At the GGA-PBEsol level, BaHg2Si2Se7 in Pc, #7 (biaxially strained by +3% in the (001) plane, cell otherwise fixed) shows a ΔE vs. the undeformed cell of 4.949 meV per atom and a mean in-plane normal stress in the tension-positive convention of 0.961 GPa. According to MACE-MPA-0+D3(BJ) (machine-learned potential), Ti2N2ClBr in Pmm2 (-1.5% biaxial strain in the (001) plane) has a ΔE vs. the undeformed cell of 5.015 meV per atom and a mean in-plane normal stress in the tension-positive convention of -3.108 GPa. According to PET-OMat-S (machine-learned potential), CuGaW2O8 in P2, #3 (-3% strain along [100], no Poisson relaxation) has a ΔE vs. the undeformed cell of 6.959 meV per atom and a stress along the uniaxial loading direction (positive for tension) of -6.725 GPa. At the r²SCAN level, a sheet of ZrTiSnSe6 (-1.2% biaxial strain in its plane) shows a ΔE vs. the undeformed cell of 3.141 meV per atom and a mean in-plane 2D stress (positive = tensile) of -1.046 N/m. At the GGA-PBEsol level, AlNbO4 in Imm2, #44 (ε_biax = +1% in the (001) plane) shows a ΔE vs. the undeformed cell of 1.130 meV per atom and a mean in-plane normal stress in the tension-positive convention of 1.088 GPa. According to SevenNet-l3i5 (machine-learned potential), In2PSb in R3m, #160 (+1.2% [1-100] uniaxial strain) has a ΔE vs. the undeformed cell of 0.713 meV per atom and a stress along the uniaxial loading direction (positive for tension) of 0.600 GPa. At the PET-OMat-S (machine-learned potential) level, β-Sn (ε_biax = +0.5% in the (110) plane) shows a ΔE vs. the undeformed cell of 0.373 meV per atom and a mean in-plane normal stress in the tension-positive convention of 0.383 GPa. At the GGA-PBEsol level, TiSiO4 in P2, #3 (ε_biax = +3% in the (100) plane) shows a ΔE vs. the undeformed cell of 3.237 meV per atom and a mean in-plane normal stress in the tension-positive convention of 1.590 GPa. At the SevenNet-0+D3(BJ) (machine-learned potential) level, 24R-SiC in R3m (+3.6% shear strain between [0001] and [1-100]) shows a ΔE vs. the undeformed cell of 4.429 meV per atom and a shear stress of 3.842 GPa. According to CHGNet 0.3.0+D3(BJ) (machine-learned potential), Ba2TiSnO6 in Pmm2, #25 (ε_biax = -1% in the (001) plane) has a ΔE vs. the undeformed cell of 2.392 meV per atom and a mean in-plane normal stress in the tension-positive convention of -2.868 GPa. At the MACE-MPA-0 (machine-learned potential) level, Ti2CO in R-3m, #166 (ε_biax = +1% in the (11-20) plane) shows a ΔE vs. the undeformed cell of 2.635 meV per atom and a mean in-plane normal stress in the tension-positive convention of 4.082 GPa. At the EAM (force field) level, Fe14CoNi in Cmmm (-0.5% biaxial strain in the (001) plane) shows a ΔE vs. the undeformed cell of 0.618 meV per atom and a mean in-plane normal stress in the tension-positive convention of -1.713 GPa.